Simulation summary

With one-shot HSE06 on r2SCAN+rVV10 orbitals and geometries, we obtain for Pmn21-HfO2 (polar orthorhombic) as a freestanding (011) slab 5 cation layers thick (indexed with a = 3.4 Å, b = 5.1 Å, c = 3.8 Å, 1 × (adsorbed F⁻ on the P+ face, F_O on the P− face) per 43 Å² cell) (remark: not checked against measurements; includes the effect of the field from its faces' net charge; it may have no barrier to the lower form; rough, as the bare film leaves this phase; only metastable) an energy change from the bare film (per pair of charges put on the faces, taking up HF and giving off H2O, negative if favorable) of -0.029 eV. With PBEsol on r2SCAN+rVV10 geometries, we obtain for a free-standing (100) slab of polar orthorhombic (Pca21) Hf0.5Zr0.5O2 with 2 cation layers (spontaneous polarization along c, Hf and Zr on alternating atomic planes, 2:1 F-for-O exchange, 2 O replaced per 26 Å² of each surface) (remark: not checked against measurements; rough, as the bare film leaves this phase) an energy change from the bare film (per O replaced by 2 F, taking up HF and giving off H2O, negative if favorable) of -1.885 eV. Calculations on a free-standing (001) slab of polar orthorhombic (Pca21) ZrO2 with 12 cation layers (c-axis polarization, per 27 Å² cell: 1 extra OH⁻ on the positive side, 1 extra H⁺ on the negative side) with r2SCAN+rVV10 (remark: not checked against measurements; rough, as the bare film leaves this phase) yield an energy change from the bare film (per pair of charges put on the faces, taking up H2O, negative if favorable) of -2.065 eV. Calculations on a free-standing (0001) film of 3 cation layers cut from wurtzite (P63mc) AlN (2×2 cell, with 3 × (F⁻ added on the positive face and H⁺ added on the negative face) per 33 Å² cell) with r2SCAN+rVV10 (remark: not checked against measurements; rough, as the bare film leaves this phase) yield an energy change from the bare film (per pair of charges put on the faces, taking up HF, negative if favorable) of -2.850 eV.